Computed values

## Sr2Mn2P2N (C2/m, #12)
r²SCAN results
nearest neighbours (Mn–N): 1.89 Å
nearest neighbours (Mn–P): 2.38 Å
nearest neighbours (Sr–N): 2.70 Å

## Ag2TeS3 (Cc, #9)
r²SCAN + spin-orbit coupling results
valence spin splitting: 12 meV
valence spin splitting coefficient α: 0.13 eV Å
conduction spin splitting: 30 meV
conduction spin splitting coefficient α: 0.30 eV Å